First-principles data

formula; symmetry; case; method; remark; result; experimental value
TiNb2Ge2; P4/mbm; -; r2SCAN+rVV10; -; density of states within about 0.4 eV of the Fermi level 0.381 states/eV per atom; -
EuFe5; P6/mmm; -; TASK; -; "density of states within about 0.4 eV of the Fermi level 2.236 states/eV per atom; spin polarisation near the Fermi level 36.10 %; largest spin moment on one atom 6.165 μB"; -
Sr2AgZn(010) slab; Amm2; 4.5 Å thick film; optB88-vdW; doubtful: it includes the strain energy of another functional's geometry; surface energy 0.84 J/m2; -
LiGaPb2O6; P-31m; (10-10) surface, 9.3 Å film; r²SCAN; -; ionization energy 6.57 eV; -
Ti5In4; -; (110) film, about 7 Å thick, with Pb for the outermost In; rev-vdW-DF2; -; work function 4.35 eV; -
TaNb8; I4/mmm; (100) surface, 19.6 Å film; HSE; -; density of states within about 0.2 eV of the Fermi level 0.967 states/eV per atom; -
YPd2Sb; -; film with its surfaces parallel to the (11-20) planes, film thickness ~11 Å, plane indexed on the ordered lattice, Au replacing the outermost Pd atoms; BLYP; -; work function 3.88 eV; -
Mn2CrGeN; I4/mcm; -; GGA-PBEsol; doubtful; "transverse speed of sound in a polycrystal 3.913 km/s; elastic Debye temperature 591.7 K"; -
MgPd4Sn2; R-3m; Cu dopant on a Pd site (Cu(Pd)) (5-fold site), site fraction 1/16; r2SCAN+rVV10; -; density of states within about 0.4 eV of the Fermi level 0.416 states/eV per atom; -
NbVI6; P-31m; neutral Li at an interstitial site (Li(i)), 24-atom cell, μi = μi(pure element); r2SCAN+D3(BJ)-ATM; doubtful: the run may have ended in a false, metastable or unconverged electronic or spin state; defect formation energy -1.62 eV; -
Sc10Sb3As3; P-62m; neutral Sc-on-Sb antisite defect (Sc(Sb)), 32-atom supercell; r²SCAN; -; density of states within about 0.4 eV of the Fermi level 0.855 states/eV per atom; -
LiO2; Pa-3; (001) surface, 9.6 Å film; BEEF-vdW; -; work function 6.06 eV; -
Ga2Te5; I4/m; Sc dopant on a Te site (Sc(Te)) (3-fold site), site fraction 1/20; HSE; -; "lattice constant a 8.012 Å; lattice constant c 6.913 Å; mean distance from the doped site to its 2 nearest neighbours 2.867 Å; change in volume per atom -2.836 %"; -
Mg2Cd8S6Te3Se; Pm; -; PET-OMAD-S (machine-learned potential); -; energy of formation -0.61 eV/atom; -
SrNi4O8; R-3m; Ir substituting for Ni (site 1 of 2), 1 in 8; BEEF-vdW; -; "density of states within about 0.4 eV of the Fermi level 0.592 states/eV per atom; spin polarisation near the Fermi level 42.88 %; net spin moment of the cell 2.96 μB; largest spin moment on one atom 1.192 μB"; -
ZnGaNO; Pmc21; neutral Zn-on-Ga antisite defect (Zn(Ga)), 32-atom cell, μi = μi(pure element); LDA; doubtful: it includes the strain energy of another functional's geometry; defect formation energy 2.54 eV; -
Pd4GaAl3; R3; neutral Al-on-Ga antisite defect (Al(Ga)), 32-atom supercell; GGA-PBEsol; -; density of states within about 0.4 eV of the Fermi level 0.273 states/eV per atom; -
In3AlSb4; C2/m; -; GGA-PBEsol; -; shortest distance between two atoms 2.842 Å; -
MgTl2SiTeSe3; Cm; -; r²SCAN; -; "hole mass (harmonic mean over directions) 0.593 m_e; shear modulus (Hill average) 10.61 GPa; Young's modulus (Hill average) 27.55 GPa; energy of mixing from MgTl2SiTe4 and MgTl2SiSe4 in the I-42m structure 5.827 meV/atom; Poisson's ratio (Hill average) 0.299; longitudinal speed of sound in a polycrystal 2.489 km/s"; -
CsRbAgSb; P21/m; -; HSE; -; "theoretical widest gap near the Fermi level 1.692 eV; theoretical gap between filled and empty levels 1.692 eV"; -
PdNi2Zn3; -; film with its surfaces parallel to the (110) planes, roughly 8 Å in thickness, outermost Ni sites occupied by Mn; HSE; doubtful; density of states within about 0.2 eV of the Fermi level 0.318 states/eV per atom; -
Ba2CaIn2Sb4(010) slab; C2/m; 7.7 Å thick film; HSE; doubtful: it includes the strain energy of another functional's geometry; surface energy 0.54 J/m2; -
FeIr2Pd(11-20) slab; R-3m; 8.1 Å thick film; vdW-DF; doubtful: it includes the strain energy of another functional's geometry; surface energy 2.29 J/m2; -
Rb4Zn2PbSn; Amm2; neutral Pb-on-Zn antisite defect (Pb(Zn)), 32-atom supercell; HSE; doubtful; "theoretical widest gap near the Fermi level 0.369 eV; theoretical gap between filled and empty levels 0.369 eV; net spin moment of the cell 2 μB"; -
Ti2VC(11-20) slab; P63/mmc; 4.4 Å thick film; HSE; -; density of states within about 0.2 eV of the Fermi level 0.364 states/eV per atom; -
MgScSe2; P-3m1; neutral interstitial Sc (Sc(i)), 36-atom supercell; r²SCAN; -; density of states within about 0.4 eV of the Fermi level 0.418 states/eV per atom; -
La2RuFeSi4(010) slab; Amm2; 10.5 Å thick film; r²SCAN; doubtful; theoretical band gap 0.00 eV; -
TiCo(100) slab; Pnma; 13.0 Å thick film; HISS; -; theoretical band gap 0.00 eV; bulk TiCo (Pm-3m): band gap = 0 eV (a metal, no gap)
C15 NbCo2; Fd-3m; Cu dopant on a Nb site (Cu(Nb)), site fraction 1/8; HSE; -; "density of states within about 0.4 eV of the Fermi level 0.427 states/eV per atom; spin polarisation near the Fermi level 10.29 %; net spin moment of the cell 35.28 μB; largest spin moment on one atom 2.253 μB"; -
TiVGe(001) slab; I4/mmm; 20.8 Å thick film; LDA; -; density of states within about 0.2 eV of the Fermi level 0.788 states/eV per atom; -
AgBi2S3Cl; P21/m; -; LDA; doubtful: it includes the strain energy of another functional's geometry; energy of formation -0.61 eV/atom; -
MgAg2SnTe4; I-4; Cu dopant on an Ag site (Cu(Ag)) (site 2 of 2), site fraction 1/8; BEEF-vdW; doubtful: it includes the strain energy of another functional's geometry; substitution energy 0.19 eV; -